Relaxed structures from a DFT study of Pt(MeCp)Me3 adsorbed on bare RuAl(110)

They can include metastable forms and reference structures, such as a clean host or a free molecule. Learned potentials proposed many of the starting structures, and made any amorphous part.

A slab (Al32C9H16PtRu32), relaxed in r2SCAN+rVV10 with the first 32 atoms held:
90
Lattice="11.9071 0 0 -5.9535 8.4196 0 0 0 27" pbc="T T F"
Al 1.488 0 5
Al 4.465 0 5
Al 7.442 0 5
Al 10.419 0 5
Ru 0 2.105 5
Ru 2.977 2.105 5
Ru 5.954 2.105 5
Ru 8.93 2.105 5
Al -1.488 4.21 5
Al 1.488 4.21 5
Al 4.465 4.21 5
Al 7.442 4.21 5
Ru -2.977 6.315 5
Ru 0 6.315 5
Ru 2.977 6.315 5
Ru 5.954 6.315 5
Ru 0 0 7.105
Ru 2.977 0 7.105
Ru 5.954 0 7.105
Ru 8.93 0 7.105
Al -1.488 2.105 7.105
Al 1.488 2.105 7.105
Al 4.465 2.105 7.105
Al 7.442 2.105 7.105
Ru -2.977 4.21 7.105
Ru 0 4.21 7.105
Ru 2.977 4.21 7.105
Ru 5.954 4.21 7.105
Al -4.465 6.315 7.105
Al -1.488 6.315 7.105
Al 1.488 6.315 7.105
Al 4.465 6.315 7.105
Al 1.503 0.005 9.171
Al 10.417 0.001 9.166
Ru -0.005 2.106 9.176
Ru 2.984 2.119 9.186
Ru 5.947 2.121 9.184
Ru 8.925 2.106 9.184
Al -1.508 4.192 9.242
Al 1.492 4.214 9.168
Al 4.47 4.23 9.2
Al 7.457 4.221 9.198
Ru -2.939 6.306 9.242
Ru -0.038 6.297 9.248
Ru 2.976 6.322 9.189
Ru 5.954 6.328 9.183
Al 1.47 8.414 9.175
Al 4.471 0.009 9.254
Al 1.479 2.1 11.229
Al 4.463 2.124 11.247
Al 7.448 2.062 11.217
Al 10.404 2.075 11.234
Al -4.45 6.341 11.238
Ru 5.938 8.413 11.247
Ru 0.024 4.175 11.296
Ru 2.947 4.224 11.265
Ru 5.975 4.22 11.27
Al 1.474 6.33 11.28
Al 4.471 6.285 11.288
Ru 2.998 8.397 11.255
Ru 2.96 0.011 11.398
Ru 5.975 0.019 11.392
Ru 8.872 4.157 11.548
Al -1.521 6.322 11.499
H 7.848 4.287 13.051
C 3.71 0.679 13.373
C 5.19 0.742 13.371
C -2.664 7.724 13.474
C -0.256 7.83 13.472
Pt -1.071 4.62 13.582
C -1.406 6.874 13.724
H 3.132 1.478 13.827
H 5.704 1.602 13.787
H 10.453 1.937 13.846
C 8.779 4.106 13.779
H 0.275 2.302 14.037
H -4.411 6.5 13.985
H 0.69 7.651 13.961
H 1.344 5.823 14.083
C -0.734 2.665 14.239
H 8.674 3.095 14.169
H -4.632 8.227 14.18
C -3.904 7.419 14.282
H 1.448 4.089 14.404
C 0.797 4.961 14.462
H 8.488 4.822 14.554
H -1.425 6.612 14.799
H -0.87 2.716 15.327
H -3.641 7.321 15.345
H 0.553 5.145 15.517

A slab (Al32C9H16PtRu32), relaxed in rev-vdW-DF2 with the first 32 atoms held:
90
Lattice="11.9714 0 0 -5.9857 8.465 0 0 0 27.1458" pbc="T T F"
Al 1.496 0 5.027
Al 4.489 0 5.027
Al 7.482 0 5.027
Al 10.475 0 5.027
Ru 0 2.116 5.027
Ru 2.993 2.116 5.027
Ru 5.986 2.116 5.027
Ru 8.978 2.116 5.027
Al -1.496 4.233 5.027
Al 1.496 4.233 5.027
Al 4.489 4.233 5.027
Al 7.482 4.233 5.027
Ru -2.993 6.349 5.027
Ru 0 6.349 5.027
Ru 2.993 6.349 5.027
Ru 5.986 6.349 5.027
Ru 0 0 7.143
Ru 2.993 0 7.143
Ru 5.986 0 7.143
Ru 8.978 0 7.143
Al -1.496 2.116 7.143
Al 1.496 2.116 7.143
Al 4.489 2.116 7.143
Al 7.482 2.116 7.143
Ru -2.993 4.233 7.143
Ru 0 4.233 7.143
Ru 2.993 4.233 7.143
Ru 5.986 4.233 7.143
Al -4.489 6.349 7.143
Al -1.496 6.349 7.143
Al 1.496 6.349 7.143
Al 4.489 6.349 7.143
Al 1.515 0.004 9.223
Al 10.473 0.003 9.206
Ru -0.004 2.118 9.228
Ru 2.997 2.128 9.234
Ru 5.981 2.131 9.231
Ru 8.973 2.117 9.233
Al 1.498 4.238 9.207
Al 7.502 4.244 9.242
Al 4.494 4.251 9.238
Ru 2.992 6.357 9.238
Ru 5.985 6.363 9.231
Al 1.473 8.458 9.226
Al 4.495 0.008 9.299
Al -1.52 4.216 9.289
Ru -2.956 6.34 9.287
Ru -0.037 6.331 9.294
Al 1.49 2.098 11.318
Al 4.484 2.144 11.311
Al 7.488 2.064 11.295
Al 10.461 2.092 11.318
Ru 0.036 4.197 11.338
Ru 2.959 4.247 11.302
Ru 6.007 4.241 11.309
Al -4.473 6.381 11.314
Ru 3.022 8.44 11.299
Ru 5.96 8.455 11.29
Ru 2.987 0.007 11.45
Ru 5.997 0.018 11.444
Al 4.494 6.314 11.375
Al 1.479 6.373 11.363
Ru 8.922 4.181 11.584
Al -1.525 6.348 11.563
H 7.878 4.275 13.108
C 3.733 0.676 13.438
C 5.217 0.737 13.435
C -2.677 7.763 13.544
C -0.262 7.864 13.537
Pt -1.089 4.634 13.64
C 8.811 4.109 13.839
C -1.417 6.91 13.791
H 3.153 1.483 13.896
H 5.737 1.602 13.855
H 10.497 1.936 13.891
H 0.692 7.683 14.028
H 0.266 2.305 14.096
H -4.427 6.527 14.058
H 8.715 3.09 14.233
H 1.328 5.85 14.163
H -4.658 8.267 14.248
C -0.752 2.668 14.298
C -3.92 7.457 14.354
H 1.449 4.099 14.451
C 0.786 4.97 14.532
H 8.517 4.83 14.619
H -1.433 6.642 14.873
H -0.897 2.711 15.393
H -3.655 7.363 15.426
H 0.546 5.134 15.599

A slab (Al32C9H16PtRu32), relaxed in vdW-DF2 with the first 32 atoms held:
90
Lattice="12.2309 0 0 -6.1155 8.6486 0 0 0 27.7344" pbc="T T F"
Al 1.528 0 5.136
Al 4.586 0 5.136
Al 7.644 0 5.136
Al 10.702 0 5.136
Ru 0 2.162 5.136
Ru 3.058 2.162 5.136
Ru 6.116 2.162 5.136
Ru 9.173 2.162 5.136
Al -1.529 4.324 5.136
Al 1.529 4.324 5.136
Al 4.586 4.324 5.136
Al 7.644 4.324 5.136
Ru -3.058 6.487 5.136
Ru 0 6.487 5.136
Ru 3.058 6.487 5.136
Ru 6.116 6.487 5.136
Ru 0 0 7.298
Ru 3.058 0 7.298
Ru 6.116 0 7.298
Ru 9.173 0 7.298
Al -1.528 2.162 7.298
Al 1.529 2.162 7.298
Al 4.586 2.162 7.298
Al 7.644 2.162 7.298
Ru -3.058 4.324 7.298
Ru 0 4.324 7.298
Ru 3.058 4.324 7.298
Ru 6.116 4.324 7.298
Al -4.586 6.487 7.298
Al -1.528 6.487 7.298
Al 1.529 6.487 7.298
Al 4.586 6.487 7.298
Al 7.625 0.001 9.439
Al 10.704 0.004 9.412
Ru 3.065 2.132 9.448
Ru -0.016 2.169 9.442
Ru 6.114 2.157 9.42
Al 1.542 4.319 9.385
Al 4.581 4.332 9.427
Al 7.655 4.329 9.414
Ru 3.06 6.496 9.425
Ru 6.104 6.497 9.414
Ru 9.185 2.167 9.452
Al -1.542 4.319 9.496
Ru -3.044 6.495 9.475
Ru -0.006 6.482 9.452
Al -4.566 8.646 9.471
Al -1.514 8.646 9.522
Al 1.517 2.078 11.519
Al 7.629 2.097 11.528
Al 4.594 2.24 11.51
Ru 2.995 4.349 11.546
Ru 6.138 4.348 11.532
Al -1.518 6.412 11.545
Al -4.605 6.568 11.525
Ru 0.103 4.32 11.62
Al 4.576 6.443 11.614
Al 1.515 6.558 11.569
Ru 3.084 8.629 11.553
Ru 6.046 8.631 11.57
Al 10.692 2.168 11.66
Ru 9.079 4.319 11.722
Ru 3.115 0.004 11.844
Ru 6.093 0.016 11.782
H 8.1 4.572 13.615
Pt -1.423 3.589 13.8
C 5.375 0.842 13.898
C 3.931 1.2 13.902
C -0.66 8.065 13.934
C -2.051 7.559 13.953
C 3.146 0.006 14.106
H 1.204 4.591 14.093
H 3.575 2.189 14.161
H -2.297 6.543 14.223
H 6.13 1.51 14.285
C 8.75 4.043 14.354
H 0.159 7.505 14.363
H 1.135 0.706 14.545
H 8.208 3.164 14.7
C 0.556 3.936 14.678
H -4.771 7.61 14.699
H 1.079 3.006 14.895
C -4.285 8.575 14.856
H -3.347 4.747 15.18
H 9.813 1.605 15.337
C -1.584 2.28 15.521
H -0.659 1.718 15.627
H 0.303 4.439 15.615
H 2.014 0.043 15.932
H -1.766 2.876 16.416
